[HSE06] MgO (magnesium oxide), Ga at the Mg position (Ga_{Mg}), lowest-energy structure taken separately for each charge (remark: not checked against measurements): ΔE_form at ε_vol = -1.5% (hydrostatic), q = -1, E_F at VBM = 232 meV, ΔE_form at ε_vol = +1.5% (hydrostatic), q = -1, E_F at VBM = -226 meV, ΔE_form (-2% biaxial strain, (001) plane, q = -1, E_F at VBM) = 381 meV, ΔE_form (+2% biaxial strain, (001) plane, q = -1, E_F at VBM) = -429 meV, formation energy relative to the unstrained crystal at -1% strain under [110] uniaxial stress, charge -1, Fermi energy at the valence band edge = 65 meV, formation energy relative to the unstrained crystal at +1% strain under [110] uniaxial stress, charge -1, Fermi energy at the valence band edge = -146 meV
[HSE06] 3C-silicon carbide (F-43m), P–O complex (P_{Si}–O_{C}), lowest-energy structure taken separately for each charge (remark: the pair may not be bound; not checked against measurements): ΔE_form at ε_vol = -1.5% (hydrostatic), q = +2, E_F at VBM = -12 meV, ΔE_form at ε_vol = +1.5% (hydrostatic), q = +2, E_F at VBM = 9 meV, ΔE_f at -2% biaxial strain in the (001) plane, lowest-energy defect orientation, q = +2, E_F = E_VBM = 126 meV, ΔE_f at +2% biaxial strain in the (001) plane, lowest-energy defect orientation, q = +2, E_F = E_VBM = 294 meV, strain-induced shift in formation energy for the lowest-energy defect orientation, uniaxial stress along [110], -1% strain, q = +2, E_F = E_VBM = 66 meV, strain-induced shift in formation energy for the lowest-energy defect orientation, uniaxial stress along [110], +1% strain, q = +2, E_F = E_VBM = 14 meV
[HSE06] tetragonal germanium dioxide, vacancy–vacancy complex (V_{O}–V_{Ge}), lowest-energy structure taken separately for each charge (remark: the supercell may bias an open shell's anisotropy; not checked against measurements): ΔE_form at ε_vol = -1.5% (hydrostatic), q = -1, E_F at VBM = 120 meV, ΔE_form at ε_vol = +1.5% (hydrostatic), q = -1, E_F at VBM = -145 meV, ΔE_form (-2% biaxial strain, (001) plane, q = -1, E_F at VBM) = 318 meV, ΔE_form (+2% biaxial strain, (001) plane, q = -1, E_F at VBM) = -446 meV, strain-induced shift in formation energy for the lowest-energy defect orientation, uniaxial stress along [100], -1% strain, q = -1, E_F = E_VBM = 44 meV, strain-induced shift in formation energy for the lowest-energy defect orientation, uniaxial stress along [100], +1% strain, q = -1, E_F = E_VBM = -62 meV
[HSE06] beta-silicon nitride (P6_3/m), Tc at the Si position (Tc_{Si}), lowest-energy structure taken separately for each charge (remark: not checked against measurements): ΔE_form at ε_vol = -1.5% (hydrostatic), q = -1, E_F at VBM = 199 meV, ΔE_form at ε_vol = +1.5% (hydrostatic), q = -1, E_F at VBM = -201 meV, ΔE_form (-2% biaxial strain, (001) plane, q = -1, E_F at VBM) = 262 meV, ΔE_form (+2% biaxial strain, (001) plane, q = -1, E_F at VBM) = -331 meV, strain-induced shift in formation energy for the lowest-energy defect orientation, uniaxial stress along [100], -1% strain, q = -1, E_F = E_VBM = -4 meV, strain-induced shift in formation energy for the lowest-energy defect orientation, uniaxial stress along [100], +1% strain, q = -1, E_F = E_VBM = -122 meV
[HSE06] monoclinic ZrO2 (P21/c), Tc on Zr's site, in its lowest form at each charge (remark: the supercell may bias an open shell's anisotropy; not checked against measurements): ΔE_form at ε_vol = -1.5% (hydrostatic), q = +1, E_F at VBM = -123 meV, ΔE_form at ε_vol = +1.5% (hydrostatic), q = +1, E_F at VBM = 111 meV, ΔE_form (-2% biaxial strain, (001) plane, q = +1, E_F at VBM) = -328 meV, ΔE_form (+2% biaxial strain, (001) plane, q = +1, E_F at VBM) = 197 meV, formation energy relative to the unstrained crystal at -1% strain under [100] uniaxial stress, charge +1, Fermi energy at the valence band edge = -58 meV, formation energy relative to the unstrained crystal at +1% strain under [100] uniaxial stress, charge +1, Fermi energy at the valence band edge = 57 meV
[PBEsol] B2 nickel monoaluminide (Pm-3m), Ni on the Al site (Ni_{Al}) (remark: not checked against measurements): hydrostatic strain-induced shift in formation energy at ΔV/V = -1.5% = -52 meV, hydrostatic strain-induced shift in formation energy at ΔV/V = +1.5% = 50 meV, change in defect formation energy at -2% biaxial strain in the (001) plane = -101 meV, change in defect formation energy at +2% biaxial strain in the (001) plane = 3 meV, strain-induced shift in formation energy, uniaxial stress along [100], ε = -1% = -12 meV, strain-induced shift in formation energy, uniaxial stress along [100], ε = +1% = 3 meV
[HSE06] monoclinic hafnium oxide (P2_1/c), Au at the Hf position (Au_{Hf}), lowest-energy structure taken separately for each charge (remark: not checked against measurements): ΔE_form at ε_vol = -1.5% (hydrostatic), q = +1, E_F at VBM = 2 meV, ΔE_form at ε_vol = +1.5% (hydrostatic), q = +1, E_F at VBM = -14 meV, ΔE_form (-2% biaxial strain, (001) plane, q = +1, E_F at VBM) = -273 meV, ΔE_form (+2% biaxial strain, (001) plane, q = +1, E_F at VBM) = 149 meV, formation energy relative to the unstrained crystal at -1% strain under [100] uniaxial stress, charge +1, Fermi energy at the valence band edge = -22 meV, formation energy relative to the unstrained crystal at +1% strain under [100] uniaxial stress, charge +1, Fermi energy at the valence band edge = 20 meV
[HSE06] cubic boron arsenide (F-43m), As on the B site (As_{B}), lowest-energy structure taken separately for each charge (remark: not checked against measurements): ΔE_form at ε_vol = -1.5% (hydrostatic), q = +2, E_F at VBM = 236 meV, ΔE_form at ε_vol = +1.5% (hydrostatic), q = +2, E_F at VBM = -229 meV, ΔE_form (-2% biaxial strain, (001) plane, q = +2, E_F at VBM) = 700 meV, ΔE_form (+2% biaxial strain, (001) plane, q = +2, E_F at VBM) = -78 meV, formation energy relative to the unstrained crystal at -1% strain under [110] uniaxial stress, charge +2, Fermi energy at the valence band edge = 257 meV, formation energy relative to the unstrained crystal at +1% strain under [110] uniaxial stress, charge +2, Fermi energy at the valence band edge = -20 meV